KNa2AuO2 (Pnnm), neutral O vacancy, 24-atom cell, from the pure elements by RPBE (remark: doubtful: it includes the strain energy of another functional's geometry) -> formation energy 3.11 eV
Sb2SeTe2 (R3m), neutral Se monovacancy (V_{Se}), pure-element reservoirs, 35-atom supercell by PBE+D3(BJ) -> formation energy 1.72 eV